First-principles data

crystal; symmetry; system; method; calculated bandgap [eV]
MoAu5; P2/m; +1.6% biaxial strain in the (001) plane, other dimensions held; PBEsol+DMFT; 0.00